Crystal & Space group & System & Theory & Remark & Result \\
\hline
MgO & Fm-3m & vanadium (V, which isn't a vacancy) on Mg's site, charge +1, spin 1, about D4h symmetry, nucleus: V with 6 O at 2.02 to 2.08 Å, part of the defect and with the most spin & r2SCAN on HSE06 geometries & - & ∫(ρ↑ − ρ↓) dV over the atom's Voronoi cell 1.833 electrons \\
CH3CH2OH* + I* → CH3CH2O* + HI* on Mo(110) predosed to 5.3 I per nm² & - & slab area 1.12 × 10⁻¹⁴ cm² per cell & rev-vdW-DF2 & not checked against measurements; the layer rearranges into a higher form than its reference, and a lower one may exist & Δ_rE for separately adsorbed species 0.81 eV \\